{"compound": "NiAs-type ScTe", "space_group": "P63/mmc", "system": "r2SCAN structure", "method": "r2SCAN + Boltzmann transport with a constant mean free path", "remark": "not checked against measurements; without dispersion, so weakly bound layers or chains may lie too far apart", "three-axis-averaged transverse orbital Δρ/ρ(0) at Bℓ = 100 T nm (ℓ the mean free path) [%]": 0.69, "three-axis-averaged transverse orbital Δρ/ρ(0) at Bℓ = 1000 T nm (ℓ the mean free path) [%]": 23, "longitudinal orbital magnetoresistance Δρ/ρ at Bℓ = 100 T nm, averaged over three axes [%]": 0.30, "longitudinal orbital magnetoresistance Δρ/ρ at Bℓ = 1000 T nm, averaged over three axes [%]": 11}
{"compound": "K3Au5In", "space_group": "Imma", "system": "r2SCAN structure, axes a < c < b", "method": "r2SCAN with spin–orbit coupling + Boltzmann transport with a constant mean free path", "remark": "not checked against measurements", "three-axis-averaged transverse orbital Δρ/ρ(0) at Bℓ = 100 T nm (ℓ the mean free path) [%]": 3.6, "three-axis-averaged transverse orbital Δρ/ρ(0) at Bℓ = 1000 T nm (ℓ the mean free path) [%]": 82, "longitudinal orbital magnetoresistance Δρ/ρ at Bℓ = 100 T nm, averaged over three axes [%]": 2.2, "longitudinal orbital magnetoresistance Δρ/ρ at Bℓ = 1000 T nm, averaged over three axes [%]": 32}
{"compound": "Ir₃ZrB₄", "space_group": "No. 176", "system": "at the r2SCAN equilibrium geometry", "method": "HSE06 + Boltzmann transport with a constant mean free path", "remark": "not checked against measurements", "three-axis-averaged transverse orbital Δρ/ρ(0) at Bℓ = 100 T nm (ℓ the mean free path) [%]": 0.80, "three-axis-averaged transverse orbital Δρ/ρ(0) at Bℓ = 1000 T nm (ℓ the mean free path) [%]": 31, "longitudinal orbital magnetoresistance Δρ/ρ at Bℓ = 100 T nm, averaged over three axes [%]": 0.53, "longitudinal orbital magnetoresistance Δρ/ρ at Bℓ = 1000 T nm, averaged over three axes [%]": 19}
{"compound": "Be₅Zr", "space_group": "No. 191", "system": "at the r2SCAN equilibrium geometry", "method": "LAK + Boltzmann transport with a constant mean free path", "remark": "not checked against measurements", "three-axis-averaged transverse orbital Δρ/ρ(0) at Bℓ = 100 T nm (ℓ the mean free path) [%]": 1.8, "three-axis-averaged transverse orbital Δρ/ρ(0) at Bℓ = 1000 T nm (ℓ the mean free path) [%]": 74, "longitudinal orbital magnetoresistance Δρ/ρ at Bℓ = 100 T nm, averaged over three axes [%]": 0.47, "longitudinal orbital magnetoresistance Δρ/ρ at Bℓ = 1000 T nm, averaged over three axes [%]": 6.5}
{"compound": "Heusler InTiNi₂", "system": "at the r2SCAN equilibrium geometry", "method": "r2SCAN with spin–orbit coupling + Boltzmann transport with a constant mean free path", "remark": "not checked against measurements; the lattice has imaginary phonons at 295 K in one or more functionals", "three-axis-averaged transverse orbital Δρ/ρ(0) at Bℓ = 100 T nm (ℓ the mean free path) [%]": 1.3, "three-axis-averaged transverse orbital Δρ/ρ(0) at Bℓ = 1000 T nm (ℓ the mean free path) [%]": 39, "longitudinal orbital magnetoresistance Δρ/ρ at Bℓ = 100 T nm, averaged over three axes [%]": 0.85, "longitudinal orbital magnetoresistance Δρ/ρ at Bℓ = 1000 T nm, averaged over three axes [%]": 14}
{"compound": "Zn₅Rb₂Sb₄", "space_group": "No. 63", "system": "r2SCAN-relaxed structure, b < a < c", "method": "PBEsol + Boltzmann transport with a constant mean free path", "remark": "not checked against measurements; without dispersion, so weakly bound layers or chains may lie too far apart; its Fermi surface is small, so slight doping could change this greatly; it has a gap, or nearly one, in some functional, so may be no metal", "three-axis-averaged transverse orbital Δρ/ρ(0) at Bℓ = 100 T nm (ℓ the mean free path) [%]": 4.2, "three-axis-averaged transverse orbital Δρ/ρ(0) at Bℓ = 1000 T nm (ℓ the mean free path) [%]": 160, "longitudinal orbital magnetoresistance Δρ/ρ at Bℓ = 100 T nm, averaged over three axes [%]": 0.46, "longitudinal orbital magnetoresistance Δρ/ρ at Bℓ = 1000 T nm, averaged over three axes [%]": 3.2}
{"compound": "δ-Ni₂Si", "system": "r2SCAN-relaxed structure, b < a < c", "method": "r2SCAN + Boltzmann transport with a constant mean free path", "remark": "not checked against measurements", "three-axis-averaged transverse orbital Δρ/ρ(0) at Bℓ = 100 T nm (ℓ the mean free path) [%]": 0.96, "three-axis-averaged transverse orbital Δρ/ρ(0) at Bℓ = 1000 T nm (ℓ the mean free path) [%]": 22, "longitudinal orbital magnetoresistance Δρ/ρ at Bℓ = 100 T nm, averaged over three axes [%]": 0.62, "longitudinal orbital magnetoresistance Δρ/ρ at Bℓ = 1000 T nm, averaged over three axes [%]": 13}
{"compound": "Cd₂Ca", "space_group": "No. 74", "system": "r2SCAN-relaxed structure, a < b < c", "method": "r2SCAN with spin–orbit coupling + Boltzmann transport with a constant mean free path", "remark": "not checked against measurements", "three-axis-averaged transverse orbital Δρ/ρ(0) at Bℓ = 100 T nm (ℓ the mean free path) [%]": 3.0, "three-axis-averaged transverse orbital Δρ/ρ(0) at Bℓ = 1000 T nm (ℓ the mean free path) [%]": 66, "longitudinal orbital magnetoresistance Δρ/ρ at Bℓ = 100 T nm, averaged over three axes [%]": 1.4, "longitudinal orbital magnetoresistance Δρ/ρ at Bℓ = 1000 T nm, averaged over three axes [%]": 28}
{"compound": "C11b CuZr₂", "system": "at the r2SCAN equilibrium geometry", "method": "r2SCAN + Boltzmann transport with a constant mean free path", "remark": "not checked against measurements; the lattice has imaginary phonons at 295 K in one or more functionals", "three-axis-averaged transverse orbital Δρ/ρ(0) at Bℓ = 100 T nm (ℓ the mean free path) [%]": 2.1, "three-axis-averaged transverse orbital Δρ/ρ(0) at Bℓ = 1000 T nm (ℓ the mean free path) [%]": 49, "longitudinal orbital magnetoresistance Δρ/ρ at Bℓ = 100 T nm, averaged over three axes [%]": 1.0, "longitudinal orbital magnetoresistance Δρ/ρ at Bℓ = 1000 T nm, averaged over three axes [%]": 17}
{"compound": "Ir₂LaAs₂", "space_group": "No. 129", "system": "at the r2SCAN equilibrium geometry", "method": "PBEsol + Boltzmann transport with a constant mean free path", "remark": "not checked against measurements", "three-axis-averaged transverse orbital Δρ/ρ(0) at Bℓ = 100 T nm (ℓ the mean free path) [%]": 1.8, "three-axis-averaged transverse orbital Δρ/ρ(0) at Bℓ = 1000 T nm (ℓ the mean free path) [%]": 37, "longitudinal orbital magnetoresistance Δρ/ρ at Bℓ = 100 T nm, averaged over three axes [%]": 0.60, "longitudinal orbital magnetoresistance Δρ/ρ at Bℓ = 1000 T nm, averaged over three axes [%]": 12}
{"compound": "In₂PdCa", "space_group": "No. 63", "system": "at the r2SCAN equilibrium geometry, lattice constants ordered a < c < b", "method": "r2SCAN + Boltzmann transport with a constant mean free path", "remark": "not checked against measurements", "three-axis-averaged transverse orbital Δρ/ρ(0) at Bℓ = 100 T nm (ℓ the mean free path) [%]": 2.6, "three-axis-averaged transverse orbital Δρ/ρ(0) at Bℓ = 1000 T nm (ℓ the mean free path) [%]": 55, "longitudinal orbital magnetoresistance Δρ/ρ at Bℓ = 100 T nm, averaged over three axes [%]": 0.97, "longitudinal orbital magnetoresistance Δρ/ρ at Bℓ = 1000 T nm, averaged over three axes [%]": 21}
{"compound": "Ga₂Nb₃", "space_group": "No. 127", "system": "at the r2SCAN equilibrium geometry", "method": "r2SCAN + Boltzmann transport with a constant mean free path", "remark": "not checked against measurements", "three-axis-averaged transverse orbital Δρ/ρ(0) at Bℓ = 100 T nm (ℓ the mean free path) [%]": 1.5, "three-axis-averaged transverse orbital Δρ/ρ(0) at Bℓ = 1000 T nm (ℓ the mean free path) [%]": 37, "longitudinal orbital magnetoresistance Δρ/ρ at Bℓ = 100 T nm, averaged over three axes [%]": 0.48, "longitudinal orbital magnetoresistance Δρ/ρ at Bℓ = 1000 T nm, averaged over three axes [%]": 7.1}
{"compound": "NiWP₂", "space_group": "No. 194", "system": "at the r2SCAN equilibrium geometry", "method": "HSE06 + Boltzmann transport with a constant mean free path", "remark": "not checked against measurements", "three-axis-averaged transverse orbital Δρ/ρ(0) at Bℓ = 100 T nm (ℓ the mean free path) [%]": 1.4, "three-axis-averaged transverse orbital Δρ/ρ(0) at Bℓ = 1000 T nm (ℓ the mean free path) [%]": 71, "longitudinal orbital magnetoresistance Δρ/ρ at Bℓ = 100 T nm, averaged over three axes [%]": 0.68, "longitudinal orbital magnetoresistance Δρ/ρ at Bℓ = 1000 T nm, averaged over three axes [%]": 16}
{"compound": "LaPdCd2", "space_group": "Cmcm", "system": "r2SCAN structure, axes a < c < b", "method": "r2SCAN with spin–orbit coupling + Boltzmann transport with a constant mean free path", "remark": "not checked against measurements", "three-axis-averaged transverse orbital Δρ/ρ(0) at Bℓ = 100 T nm (ℓ the mean free path) [%]": 2.8, "three-axis-averaged transverse orbital Δρ/ρ(0) at Bℓ = 1000 T nm (ℓ the mean free path) [%]": 78, "longitudinal orbital magnetoresistance Δρ/ρ at Bℓ = 100 T nm, averaged over three axes [%]": 1.1, "longitudinal orbital magnetoresistance Δρ/ρ at Bℓ = 1000 T nm, averaged over three axes [%]": 22}
{"compound": "Ca6Ag16N", "space_group": "Im-3m", "system": "r2SCAN structure", "method": "LAK + Boltzmann transport with a constant mean free path", "remark": "not checked against measurements", "three-axis-averaged transverse orbital Δρ/ρ(0) at Bℓ = 100 T nm (ℓ the mean free path) [%]": 11, "three-axis-averaged transverse orbital Δρ/ρ(0) at Bℓ = 1000 T nm (ℓ the mean free path) [%]": 130, "longitudinal orbital magnetoresistance Δρ/ρ at Bℓ = 100 T nm, averaged over three axes [%]": 7.2, "longitudinal orbital magnetoresistance Δρ/ρ at Bℓ = 1000 T nm, averaged over three axes [%]": 61}
{"compound": "Pb₃AlZr₅", "space_group": "No. 193", "system": "at the r2SCAN equilibrium geometry", "method": "r2SCAN + Boltzmann transport with a constant mean free path", "remark": "not checked against measurements", "three-axis-averaged transverse orbital Δρ/ρ(0) at Bℓ = 100 T nm (ℓ the mean free path) [%]": 4.5, "three-axis-averaged transverse orbital Δρ/ρ(0) at Bℓ = 1000 T nm (ℓ the mean free path) [%]": 84, "longitudinal orbital magnetoresistance Δρ/ρ at Bℓ = 100 T nm, averaged over three axes [%]": 1.9, "longitudinal orbital magnetoresistance Δρ/ρ at Bℓ = 1000 T nm, averaged over three axes [%]": 27}